Simulation summary

[rev-vdW-DF2] Ti3CoIr2Al6 (Cmmm), at 20 GPa: electronic DOS in a window of about ±0.4 eV centered on the Fermi energy = 0.588 states/eV per atom
[GGA-PBEsol] orthorhombic ordered Mg0.5Zn0.5Hf1.25Zr0.75 (Imm2): electronic DOS in a window of about ±0.4 eV centered on the Fermi energy = 0.843 states/eV per atom, arithmetic mean of the Voigt and Reuss shear moduli = 41.67 GPa, Hill-averaged Young's modulus = 107.8 GPa, max. Γ phonon freq. (computed cell) = 235.0 cm⁻¹, enthalpy of mixing ΔH_mix from the P4/mmm end members MgZr4Zn and MgHf4Zn = 7.757 meV per atom, VRH Poisson's ratio = 0.293
[r²SCAN] TiMo2Al9 (Fmmm): electronic DOS in a window of about ±0.4 eV centered on the Fermi energy = 0.343 states/eV per atom
[r²SCAN] monoclinic B1 C3 Hf2 Zr4 (C2): electronic DOS in a window of about ±0.4 eV centered on the Fermi energy = 0.411 states/eV per atom, max. Γ phonon freq. (computed cell) = 609.3 cm⁻¹, enthalpy of mixing ΔH_mix from the Immm end members HfZr2C2 and HfZr2B2 = -4.248 meV per atom